First-principles data

r2SCAN+D3(BJ) gives HfTi3C2N2 (I4/mmm) an E_f of -1.54 eV/atom.
DFT (PBEsol) gives rhombohedral Ti3Mo3Sb2 (R32) an E_f of -0.37 eV/atom.
r2SCAN meta-GGA predicts that orthorhombic TaCo (Cmcm) has an E_f of -0.15 eV/atom.
AM05 gives monoclinic Sr6SSe3Te2 (C2/m) (remark: doubtful: it includes the strain energy of another functional's geometry) an E_f of -1.90 eV/atom.
r2SCAN meta-GGA predicts that triclinic Rb3LuBr5Cl (P1) has an E_f of -2.22 eV/atom.
r2SCAN meta-GGA gives trigonal Ta4Ga2CN (P-3m1) an E_f of -0.64 eV/atom.
PET-MAD-S 1.6+D3(BJ) (machine-learned potential) gives trigonal Cd3HgSTe3 (P3m1) an E_f of -0.49 eV/atom.
r2SCAN meta-GGA gives monoclinic MgBiS2Br (C2/m) an E_f of -1.14 eV/atom.
RPA@r2SCAN gives hexagonal ScAlB4 (P6/mmm) (periodic 1/1 multilayer) an E_f of -0.47 eV/atom.
HSE06 hybrid DFT gives cubic HfIrCu4 (F-43m) (remark: doubtful: it includes the strain energy of another functional's geometry) an E_f of -0.26 eV/atom.
optB88-vdW predicts that Ti3S2Se4 (P-3m1) has an E_f of -1.29 eV/atom.
PET-OMAD-S (machine-learned potential) predicts that AgSbSe (Pnma) has an E_f of -0.04 eV/atom.
HSE06 hybrid DFT gives Cd2LaS3 (P-3m1) an E_f of -1.13 eV/atom.
r2SCAN-L predicts that monoclinic FeCoSnSi3 (C2) (remark: doubtful: it includes the strain energy of another functional's geometry) has an E_f of 0.08 eV/atom.
HSE06 hybrid DFT gives orthorhombic Pb3Ge2Si (Imm2) (remark: doubtful: it includes the strain energy of another functional's geometry) an E_f of 0.26 eV/atom.
r2SCAN+D4 predicts that tetragonal Hg5Se2Te3 (I-4m2) (remark: doubtful: it includes the strain energy of another functional's geometry) has an E_f of -0.18 eV/atom.